Computed values

At the HISS+SOC level, the (100) La2AgCu surface in Pmn21 (4.7 Å thick) (remark: doubtful: it includes the strain energy of another functional's geometry) shows a specific surface energy of 0.91 J/m2.

At the r²SCAN+D3(BJ)-ATM level, the (100) surface of BaIn2Te4 in I422 (12.7 Å film) shows a specific surface energy of 0.29 J/m2.

According to LDA, the (100) CoPt3Ni2 surface in C2/m (12.9 Å thick) (remark: doubtful: it includes the strain energy of another functional's geometry) has a specific surface energy of 2.44 J/m2.

According to r²SCAN, the (11-20) Ta4Mo3 surface in R3m (6.8 Å thick) has a specific surface energy of 2.87 J/m2.

At the PET-OMat-S (machine-learned potential) level, the (100) Ti2RuNiGe2 surface in Pmn21 (3.8 Å thick) shows a specific surface energy of 1.73 J/m2.

According to MS0, the (110) surface of MgYAu2 in P4/mmm (4.8 Å film) has a specific surface energy of 0.92 J/m2.

According to optPBE-vdW, the (010) surface of CdZn4S3Te2 in Imm2 (8.1 Å film) (remark: doubtful: it includes the strain energy of another functional's geometry) has a specific surface energy of 0.40 J/m2.

At the PBEsol level, the (100) surface of SrLa5Ag6 in Cmmm (8.0 Å film) shows a specific surface energy of 0.83 J/m2.